Compound	System	Functional	Remark	¹¹⁵In C_Q [MHz]	Asymmetry η_Q of the quadrupole coupling tensor
amorphous 1:3:6 indium-gallium-zinc oxide	In atom (with a share of the trapped electrons; neighbours O at 2.09, 2.20, 2.20 and 2.26 Å; nearest metal Zn at 2.61 Å; 4.48 Å from the defect) at interstitial H (charge -1; as a hydroxyl; nearest metals Zn at 2.4 Å, Zn at 2.4 Å, Zn at 2.6 Å, Ga at 2.7 Å and Ga at 2.8 Å)	LAK on r2SCAN geometries	such values missed their lab check, which had only other elements; a learned potential made the glass; metals trap two of the electrons, and in HSE06 such forms are almost never as stable as charge +1; includes a lasting rearrangement of the glass	-242	0.70